First-principles data

According to r²SCAN, Ni5Cu (P-6m2) (+1.5% biaxial strain in the (0001) plane) has a cell volume per atom of 10.9 Å³ per atom.
At the r²SCAN level, Pd3Mn7 (C2/m) (remark: doubtful: it relaxed to a cell whose proportions differ from the given one's by over 8%) shows a cell volume per atom of 15.4 Å³ per atom.
At the PET-MAD-S 1.6 (machine-learned potential) level, HfV2C2 (Immm, no. 71) shows a cell volume per atom of 12.1 Å³ per atom.
According to r²SCAN, HgPbSSe (P2/m, no. 10) (3 GPa) has a cell volume per atom of 24.2 Å³ per atom.
At the HSE06 level, Fe3GeO4 (I-42m, no. 121) (remark: not the ground state) shows a cell volume per atom of 12.9 Å³ per atom.
According to PET-OMat-S (machine-learned potential), SrMgAg2Ga2 (P-3m1, no. 164) has a cell volume per atom of 22.5 Å³ per atom.
At the PBEsol level, Ti3Fe2Pt (P4/mmm) shows a cell volume per atom of 13.3 Å³ per atom.
According to PBEsol, Y4Hf3 (I4/mmm) has a cell volume per atom of 26.2 Å³ per atom.
At the r²SCAN level, Ti4NbGa3 (I4/mmm, no. 139) shows a cell volume per atom of 16.0 Å³ per atom.
According to PBEsol, Au5Ag4Bi (P3m1, no. 156) has a cell volume per atom of 20.4 Å³ per atom.
According to r²SCAN, ordered Ni3Si0.5Ge0.5 (R-3m, no. 166) (uniaxial strain ∥ [0001]: +1%) has a cell volume per atom of 10.8 Å³ per atom.
At the PBEsol level, ordered Al1.25Ga0.75NAs (R3m, no. 160) shows a cell volume per atom of 16.1 Å³ per atom.